First-principles data

At the HSE06 on r2SCAN geometries level, an O atom (neighbours Zn at 1.99 Å (which has 5 O), Zn at 2.03 Å (5 O), Zn at 2.06 Å (4 O), In at 2.19 Å (4 O); 3.07 Å from the defect) at an O vacancy holding one H (charge 0; as H on metal; the missing O was bonded to 1 In, 1 Ga and 1 Zn; nearest metals Ga at 2.0 Å, In at 2.0 Å, Zn at 2.1 Å, Zn at 2.8 Å and Ga at 3.0 Å) in a-InGaZnO₄ (cooling rate 3 K/ps) (remark: not checked against measurements; a learned potential made the glass; it may ionize in a larger cell; this form is never the stable one in HSE06) shows an isotropic ¹⁷O hyperfine coupling of -74.7 MHz, a principal ¹⁷O hyperfine value (smallest in size) of -63.9 MHz, a principal ¹⁷O hyperfine value (middle in size) of -65.2 MHz and a principal ¹⁷O hyperfine value (largest in size) of -95.0 MHz.